## amorphous InGaZnO4, O atom (bonded to 1 In, 1 Ga and 2 Zn; 2.99 Å from the defect) at an O vacancy holding one H (charge -1; as H on metal; the missing O was bonded to 2 In and 2 Zn; nearest metals Zn at 1.6 Å, Zn at 2.2 Å, In at 2.3 Å, In at 2.6 Å and Zn at 3.1 Å)
LAK on r²SCAN geometries results
remark: such values missed their lab check; a learned potential made the glass; it may ionize in a larger cell; metals trap two of the electrons, and in HSE06 such forms are almost never as stable as charge +1; includes a lasting rearrangement of the glass
quadrupole coupling C_Q of ¹⁷O: -3.05 MHz